DFT results

tetragonal Mo1 Si2 in No. 139, native silicon interstitial; RPBE (remark: the same calculation in r2SCAN missed its lab check on diffusion in compounds; a lower path may exist; may not be converged with the cell's size); activation energy for diffusion along c (formation + migration), stoichiometric crystal at 300 °C 7.29 eV
wz-AlN with a cation-site Y concentration of 8.33%, (0001)-oriented film at +3% epitaxial strain, biaxial, one Al44Y4N48 special quasirandom structure, uniform switching through the hexagonal layered (h-BN-type) phase; HSE06 on r2SCAN+rVV10 geometries (remark: not checked against measurements); ferroelectric switching barrier 204.5 meV per formula unit
surface reaction C5H5* + O* → cyclo[CCHCHCHCH]* + OH* over Cu(111); RPBE//rev-vdW-DF2; ETS − EIS, with the reactants adsorbed separately as the initial state 1.15 eV
wurtzite AlN, substitutional silicon on the aluminum site adjacent to substitutional oxygen on the nitrogen site, charge +1, spin 1/2, about Cs symmetry, nucleus: N with 1 Si at 1.78 Å and 3 Al at 1.91 to 1.95 Å, 1.78 Å from the atom with the most spin; r2SCAN on HSE06 geometries (remark: this charge is never the stable one; in a test radical the isotropic part was over 25% off the all-electron value); isotropic ¹⁴N hfcc 31.9 MHz; ¹⁴N anisotropic hyperfine constant b (A∥ = a + 2b) 3.72 MHz
cyclo-CCHCH2CH2CHCHCH2CH adsorption structure on Pt(111); RPBE//rev-vdW-DF2 (remark: the same calculation in rev-vdW-DF2 missed its lab check); ΔEf [CH4(g)/H2(g) reference] 9.78 eV
bare Rh(111), band of the symmetric C-H stretch of CH3 bonded to O (one mode per cell) at the reacting site before the step OMe* → O* + CH3* (earlier: OMe is adsorbed alone), 1.0 nm² cell; r2SCAN+rVV10; mean bond distance of the stretching bonds 1.093 Å; Cartesian interatomic force constant along the bond 29.8 eV/Å²
ordered Hf0.5Zr0.5O2 in No. 7, substitutional magnesium on the hafnium site adjacent to substitutional carbon on the oxygen site, polar orthorhombic phase, Hf and Zr in alternate (001) planes, charge +1, spin 1/2, on the O site with 2 Hf and 1 Zr at a mean 2.11 Å, about C1 symmetry, nucleus: Hf with 6 O at 2.10 to 2.27 Å and 1 C at 2.26 Å, 2.26 Å from the atom with the most spin; r2SCAN on HSE06 geometries (remark: this charge is never the stable one); net unpaired spin inside the atomic Voronoi polyhedron 0.054 electrons
Si–Br bond-breaking reaction in water between HF and the Si(SiH3)3–Br cluster model of halogen-etched Si, explicit solvation by 4 further H2O, 1 mol dm⁻³ etchant, by an associative mechanism; ωB97M-V/SMD//B3LYP-D4 (remark: this method missed its lab check; no saddle was found, so a constrained structure stands in for it); electronic energy of TS1 (Si–F bond formation and H transfer) relative to the separated reactants -27.7 kJ/mol; ΔE_elec of the Si–Br bond-breaking transition state TS2 vs. separated reactants -71.1 kJ/mol